First-principles data

compound; space group; case; functional; remark; anisotropic ¹⁹³Ir hyperfine constant b (A∥ = a + 2b) [MHz]
monoclinic hafnium dioxide; P2_1/c; Ir-for-Hf substitution (Ir(Hf)), charge +2, spin 3/2, about C1 symmetry, nucleus: Ir with 6 O at 1.86 to 2.01 Å, part of the defect and with the most spin; HSE06; "transition-metal guests' couplings missed their lab check; the ground state is unsure; the orbital term is left out, and may be large; the isotropic part lacks core polarization; in a test radical the isotropic part was over 25% off the all-electron value"; 1.54
baddeleyite (zirconium oxide); -; Ir-for-Zr substitution (Ir(Zr)), charge +1, spin 1, about C1 symmetry, nucleus: Ir with 6 O at 1.85 to 2.05 Å, part of the defect and with the most spin; PBEsol on HSE06 geometries; "transition-metal guests' couplings missed their lab check; the ground state is unsure; the orbital term is left out, and may be large; the isotropic part lacks core polarization"; 10.7
4H-silicon carbide; -; Ir interstitial (Ir(i)), 4H polytype, charge 0, spin 1/2, about C1 symmetry, nucleus: Ir with 3 C at 1.93 to 2.15 Å and 5 Si at 2.14 to 2.60 Å, part of the defect, 1.93 Å from the atom with the most spin; r2SCAN on HSE06 geometries; "transition-metal guests' couplings missed their lab check; the orbital term is left out, and may be large; the isotropic part lacks core polarization; in a test radical the isotropic part was over 25% off the all-electron value"; -9.49
low quartz (silicon dioxide); -; Ir interstitial (Ir(i)), charge +2, spin 1/2, about C1 symmetry, nucleus: Ir with 5 O at 2.01 to 2.47 Å, part of the defect and with the most spin; HSE06; "transition-metal guests' couplings missed their lab check; the orbital term is left out, and may be large; the isotropic part lacks core polarization; in a test radical the isotropic part was over 25% off the all-electron value"; 16.5